First-principles data

r²SCAN run on NiAl (Pm-3m), in biaxial tension in (100), equal strains in the plane, free along its normal (remark: past the first instability in r2SCAN) finished: average biaxial true stress at 8% equibiaxial strain = 15.7 GPa, average biaxial true stress at 10% equibiaxial strain = 19.2 GPa, average biaxial true stress at 12% equibiaxial strain = 22.4 GPa, average biaxial true stress at 14% equibiaxial strain = 25.1 GPa, average biaxial true stress at 16% equibiaxial strain = 27.3 GPa, average biaxial true stress at 18% equibiaxial strain = 28.9 GPa
transition-state theory on r2SCAN+rVV10 run on (0001) surface of β-Si3N4 with 6.0 OH and 6.0 NH groups per square nanometre, reaction Ru(tmm)(CO)3 → Ru(tmm)(CO)2* + CO (Ru(tmm)(CO)3 = tricarbonyl(trimethylenemethane)ruthenium) at a full inhibitor layer of (dimethylamino)trimethylsilane (bound by SiMe3(NMe2) + H* → SiC3H9* + C2H7N; 2.0 per nm²), less one molecule per cell,, in-plane cell area 1.50 nm², pressure of the gas 10 Pa (remark: not checked against measurements; the slab has a lower form; with estimated vibrations) finished: Arrhenius-form activation energy for release of the gaseous product from the surface at 250 °C = 0.13 eV, log10 of the product desorption prefactor in s⁻¹ (250 °C) = 13.5, log10 of the rate coefficient for desorption of the gaseous product in s⁻¹ at 250 °C = 12.2
transition-state theory on r2SCAN+rVV10 run on clean (110) facet of W, tetrakis(dimethylamido)hafnium adsorbed on a full inhibitor layer of hexamethyldisilazane (bound by SiMe3(NHSiMe3) → Si2C6H18N* + ½ H2; 2.0 per nm²), in-plane cell area 1.48 nm², pressure of the gas 10 Pa (remark: not checked against measurements; with estimated vibrations) finished: log10(equilibrium coverage) of the molecularly adsorbed species at 250 °C, as a fraction of sites and with reactions neglected = -9.7
r²SCAN run on a-InGaZnO (In:Ga:Zn = 4:2:3), O atom (of a hydroxyl; neighbours In at 2.17 Å (which has 5 O), In at 2.32 Å (6 O), In at 2.43 Å (5 O); H at 0.977 Å; 0.98 Å from the defect) at an O vacancy holding two H (charge +2; as one H on metal and a hydroxyl; the missing O was bonded to 3 In; nearest metals In at 2.1 Å, In at 2.5 Å, Zn at 2.8 Å, In at 2.9 Å and Zn at 3.4 Å) (remark: not checked against measurements; a learned potential made the glass; without the cell's charged background, about 0.2 eV higher per unit of positive charge; with the core hole its sign may differ) finished: initial-state O 1s core-level binding energy shift relative to the O average in the defect-free film = 1.01 eV, O 1s binding energy shift without final-state effects, relative to the same atom in the absence of the defect = 1.48 eV
r²SCAN run on fluorine incorporated in place of oxygen in an amorphous oxide of In, Ga and Zn in the atomic ratio 3:1:2, at the position of a host O atom formerly bound to In (2.07 Å), In (2.13 Å) and In (2.15 Å) (remark: a learned potential made the glass; not checked against measurements; one site in one model; the ion has left its site, so it's more like an interstitial near a neutral vacancy) finished: trap depth Ec − Et (+/-) = -1.06 eV
r²SCAN run on a-InGaZnO (In:Ga:Zn = 1:1:4), O atom (bonded to 2 In and 2 Zn; 3.00 Å from the defect) at an O vacancy holding two H (charge +2; as one H on metal and a hydroxyl; the missing O was bonded to 1 In and 3 Zn; nearest metals Zn at 1.9 Å, Zn at 2.0 Å, Zn at 2.4 Å, In at 2.6 Å and Ga at 3.1 Å) (remark: not checked against measurements; a learned potential made the glass; without the cell's charged background, about 0.2 eV higher per unit of positive charge; with the core hole its sign may differ) finished: initial-state O 1s core-level binding energy shift relative to the O average in the defect-free film = 0.32 eV, O 1s binding energy shift without final-state effects, relative to the same atom in the absence of the defect = 0.09 eV
r²SCAN run on alpha-quartz SiO2, Sn-for-Si substitution next to the O self-interstitial, charge -2, atom: Si with 5 O at 1.68 to 1.81 Å, 1.8 Å from the defect finished: Si Bader charge q (ground state) = 3.21 e, Si Bader charge variation ΔQ with respect to the perfect lattice = -0.02 e
rev-vdW-DF2 run on SiHCl on Si-terminated CoSi2(111) (remark: some starts fell apart, so it may be short-lived) finished: net atoms-in-molecules (AIM) charge of the adsorbate = 0.09 e, adsorption-induced work function shift Δφ for a surface area of 1.12 nm² per adsorbate = 0.01 eV, highest harmonic wavenumber of the adsorbate = 2134 cm⁻¹
rev-vdW-DF2 run on uncovered (0001) face of ruthenium, band of the antisymmetric Si-C stretch of CH3 bonded to Ru and Si (one mode per cell) at the reacting site before the step Cl* + SiMe3* → SiMe3Cl (earlier: SiMe3Cl dissociates at its bond to Cl), 1.0 nm² surface cell (remark: not checked against measurements) finished: IR intensity per cell with the field normal to the surface = 0.0 km/mol
r2SCAN+rVV10 run on hydroxylated β-Ga2O3(010) (5.8 terminal and 5.8 bridging OH/nm²) after adsorption of 4.4 HCl/nm², 1.37 nm² supercell finished: ⟨q_Bader⟩, added H, CN_O = 1 = 0.64 e, d_H-O (avg.), added H bound to 1 O = 0.993 Å
optB88-vdW//rev-vdW-DF2 run on SiHN(C(CH3)(NCH3))(CH3) adsorbed on Ru/Si-terminated CsCl-type RuSi(110) (remark: the same calculation in rev-vdW-DF2 missed its lab check) finished: E_f (vs. CH4(g), NH3(g), SiH4(g), H2(g)) = 2.28 eV
HSE06 run on P42/nmc-phase Hf0.5Zr0.5O2 with 12.5% La and 6.25% Ge cation substitution, compensated by vacancies on 3.12% of the O sites, zero stress, one Hf13Zr13La4Ge2O62 special quasirandom structure (SQS) (remark: not checked against measurements; the tetragonal cell is distorted, and is tetragonal only on average) finished: pseudocubic short-axis length = 5.137 Å, middle pseudocubic lattice parameter = 5.179 Å, longest pseudocubic lattice parameter = 5.217 Å
r2SCAN+rVV10 run on 3-monolayer WS2 film with AbA–BcB–CaC stacking order, anion positions in capital letters, lowest atomic plane first (remark: not checked against measurements) finished: E_VBM(Γ) − E_vac (top side) = -5.448 eV, layer-resolved VBM weight (layer 1, numbered bottom to top) = 16 %, layer-resolved VBM weight (layer 2, numbered bottom to top) = 57 %, layer-resolved VBM weight (layer 3, numbered bottom to top) = 27 %, conduction band minimum at K relative to the top vacuum level = -4.096 eV, contribution of layer 1 from the bottom to the conduction band minimum = 100 %
rev-vdW-DF2 run on CN* decomposition to C* and N* over carbon-covered Rh(111) (4.0 C adatoms per nm²), supercell area of 1.01 nm² finished: r(C···N) of the scissile bond in the transition structure = 1.86 Å, rigid-slab imaginary frequency at the first-order saddle point, given as a positive number = 323 cm⁻¹, Q_ads^TS (Bader, net) = -0.81 e, zero-point energy correction to the forward activation energy = -0.05 eV
HSE06 ΔSCF on r2SCAN+rVV10 geometries run on (-111)-oriented monoclinic ZrO2 after surface hydroxylation (4.5 × 10¹⁴ OH/cm² in bridging sites), surface Zr atom (bonded to 6 O, and to O of the adsorbate; 1.6 Å below the adsorbate-free surface's top heavy atom; one of 2 alike) beside intact adsorbed acetylacetone (enol), adsorbed at a surface density of 0.75 × 10¹⁴ per cm² (remark: its lab check passed, but had no case like this; its calibration, in a metal, may not carry over; at best metastable, as a reacted form is lower; a bond of the surface opens; less sure for a transition metal in a compound) finished: Zr 3d5/2 BE (vs. E_vac of the adsorbate-free surface, one-point calibration to experiment) = 185.88 eV
r²SCAN run on a-InGaZnO (In:Ga:Zn = 1:3:2), In atom (neighbours O at 2.05, 2.11, 2.13 and 2.29 Å; nearest metal Ga at 2.90 Å; 4.99 Å from the defect) with the most spin in its sphere at an O vacancy (charge +1; the missing O was bonded to 2 Ga and 1 Zn; nearest metals Zn at 2.0 Å, Ga at 2.3 Å, Ga at 2.4 Å, Ga at 3.0 Å and In at 3.4 Å) (remark: a learned potential made the glass; this form is never the stable one in HSE06) finished: spin-up minus spin-down s-electron count in the atomic PAW sphere = 0.078 electrons, α minus β p-electron population in the atom's PAW sphere = 0.044 electrons, local d spin magnetization in the PAW sphere = 0.015 electrons
PBEsol run on Ge (Fd-3m), ordered alloy with B on 1 of 16 Ge sites, neutral Ge15B cell of symmetry F-43m, in tension along [111], other stresses relaxed finished: true stress σ at a tensile strain of 15% = 14.0 GPa, true stress σ at a tensile strain of 15.6% = 14.0 GPa, true stress σ at a tensile strain of 16.1% = 14.0 GPa, true stress σ at a tensile strain of 17.5% = 13.9 GPa, true stress σ at a tensile strain of 20% = 13.0 GPa
PBEsol run on Co (Fm-3m), cleavage on the (100) plane, cut between atomic planes 1.73 Å apart finished: decohesion energy without relaxation at a separation of 1.05 Å beyond the equilibrium interplanar spacing = 3.265 J/m^2, decohesion energy without relaxation at a separation of 1.4 Å beyond the equilibrium interplanar spacing = 4.243 J/m^2, decohesion energy without relaxation at a separation of 1.9 Å beyond the equilibrium interplanar spacing = 5.122 J/m^2, decohesion energy without relaxation at a separation of 2.6 Å beyond the equilibrium interplanar spacing = 5.704 J/m^2, decohesion energy without relaxation at a separation of 3.6 Å beyond the equilibrium interplanar spacing = 5.946 J/m^2, unrelaxed W_sep at large separation = 5.990 J/m^2
r2SCAN+rVV10 run on bare tetragonal SrTiO3(001), SrO-ended, surface Ti atom (bonded to 6 O; 1.9 Å below the surface's top heavy atom; one of 8 alike) (remark: the real surface's full reconstruction is left out) finished: shortest Ti–O bond length = 1.92 Å, max. Ti-O bond distance = 2.00 Å
ωB97M-V//ωB97X-D3(BJ) run on TiCl2(NCO) + Cl channel of gas-phase TiCl3(NCO) dissociation (remark: not checked against measurements) finished: BDE at 0 K = 3.68 eV
PBEsol run on TiO2:Al (rutile, 2 Al_Ti + 1 V_O in 8 f.u.), min-energy config. found, (101) film, +1% biaxial strain, SG P1, ideal rutile axes, monodomain, 0 K, const. strain (remark: the same calculation in r2SCAN+rVV10 missed its lab check; undoped rutile TiO2 comes out much too soft) finished: isotropic average of the static dielectric tensor = 47.2, zero-frequency dielectric constant for E ⊥ film plane = 69.5, a-axis static dielectric constant = 28.2, b-axis static dielectric constant = 28.8, εc(0) = 84.5
r2SCAN+rVV10 run on tetragonal P42/nmc ZrO2 with Y substituting 12.5% of the cation sites and charge-compensating vacancies on 3.12% of the O sites, zero stress, one Zr28Y4O62 special quasirandom structure (SQS) (remark: this method missed its lab check) finished: tr(ε^S)/3 (static, relative) = 34.8, lowest principal static κ at fixed strain = 27.3, intermediate principal clamped static permittivity ε^S = 36.0, largest principal static εr at constant strain = 41.3
LAK on r2SCAN geometries run on amorphous In-Ga-Zn oxide (In:Ga:Zn = 5:1:6), O atom (bonded to 2 In and 2 Zn; 2.74 Å from the defect) at interstitial H (charge -1; as H on metal; nearest metals In at 1.9 Å, In at 2.0 Å, In at 2.2 Å, Zn at 2.9 Å and In at 3.5 Å) (remark: such values missed their lab check; a learned potential made the glass; usually not the lowest form at this charge; includes a lasting rearrangement of the glass) finished: oxygen-17 quadrupolar coupling C_Q = 1.32 MHz
rev-vdW-DF2//r2SCAN+rVV10 run on (100) face of MgO with no preadsorbed species, etch step Br2(g) → Br (on 1 Mg) + Br (on 1 O) (Br2 breaking its Br-Br bond), cell area 1.41 nm² (remark: not checked against measurements; the product is barely a minimum) finished: E_rxn (product minus isolated reactants) = 0.33 eV
r2SCAN + Boltzmann transport with a constant mean free path run on LiAuSn (P63/mmc), r2SCAN structure (remark: not checked against measurements) finished: [ρ(B) − ρ(0)]/ρ(0) (orbital, B ⊥ J, mean of three axes, Bλ = 100 T nm) = 2.5 %, [ρ(B) − ρ(0)]/ρ(0) (orbital, B ⊥ J, mean of three axes, Bλ = 1000 T nm) = 50 %, longitudinal orbital MR (three-axis average, field × mean free path = 100 T nm) = 1.0 %, longitudinal orbital MR (three-axis average, field × mean free path = 1000 T nm) = 15 %
DD-r2SCAN run on monoclinic HfO2 (P21/c), Se on O's site, on the O site with 4 Hf neighbours at a mean 2.20 Å, net spin 0 μB at charge +6 and 1 μB at charge +5, in a metastable form at charge +6 (remark: it has rearranged away from the named sites; a lower electronic state was found; one charge is never the lowest (negative U); an unsure charge correction; one vibration describes it poorly; such values missed their lab check) finished: electron–phonon coupling strength (Huang–Rhys factor) in charge state +6, from the geometry of charge state +5 = 75, effective harmonic phonon energy of the q = +6 potential energy curve in the +6/+5 configuration coordinate diagram = 23 meV, electron–phonon coupling strength (Huang–Rhys factor) in charge state +5, from the geometry of charge state +6 = 160, effective harmonic phonon energy of the q = +5 potential energy curve in the +6/+5 configuration coordinate diagram = 19 meV
PBEsol on r2SCAN geometries run on Rh_Zr in a-Ru50Zr50, mean of the per-site values (remark: the same calculation in r2SCAN missed its lab check; a learned potential made the glass; some hops end in hardly any well; only 1 site gave a value; sites were chosen for an easy hop of the host's atom) finished: ΔQ relative to Zr self-diffusion (ΔEm − Eb, vacancy mechanism, Eb > 0 for attraction) = 0.18 eV
rev-vdW-DF2 run on adlayer of WCp on Si-terminated tetragonal WSi2(112), supercell area of 1.66 nm² finished: electron work function at a surface coverage of 0.6 nm⁻² = 4.09 eV, mean Bader partial charge summed over each adsorbate, at 0.6 adsorbates per square nanometer = 0.24 e, electron work function at a surface coverage of 1.2 nm⁻² = 3.78 eV, mean Bader partial charge summed over each adsorbate, at 1.2 adsorbates per square nanometer = 0.18 e, electron work function at a surface coverage of 1.8 nm⁻² = 3.59 eV, mean Bader partial charge summed over each adsorbate, at 1.8 adsorbates per square nanometer = 0.15 e
r2SCAN+rVV10 run on tetragonal La:ZrO2 (space group P42/nmc) with 12.5% La on the cation sublattice, 3.12% compensating vacancies on the O sublattice and sequential dopant filling of adjacent cation layers perpendicular to the polar phase's c axis, no applied stress or strain, modeled with a Zr28La4O62 cell (remark: not checked against measurements; the tetragonal cell is distorted, and is tetragonal only on average) finished: pseudocubic short-axis length = 5.153 Å, middle pseudocubic lattice parameter = 5.200 Å, longest pseudocubic lattice parameter = 5.207 Å
r2SCAN+rVV10 run on 5-fold site of α-AlF3(01-12), top Al atom (originally bonded to 5 F) carrying 1 PMe3, 1.92 nm² supercell finished: Bader partial charge on the aluminum atom = 2.61 e, sum of the Bader charges of the ligands = 0.14 e, outward movement of the Al atom = 0.29 Å, d_min(Al–surface) = 1.80 Å, number of surface bonds retained by the Al atom = 5
PBEsol run on MnP-type NiSi (Pnma), Ru-for-Ni substitution (remark: not checked against measurements) finished: lowest principal value of the force dipole tensor (positive when it dilates the crystal) = 3.5 eV, second-largest principal component of the elastic dipole tensor (positive if the defect expands the lattice) = 5.1 eV, elastic dipole tensor, max. principal value (> 0 for expansion) = 7.6 eV
r2SCAN with semicore states run on a-InGaZnO (In:Ga:Zn = 10:1:1), O atom (bonded to 4 In at 2.11 to 2.21 Å), pristine structure from quench run 4 (remark: such values missed their lab check; a learned potential made the glass) finished: oxygen-17 quadrupolar coupling C_Q = 1.80 MHz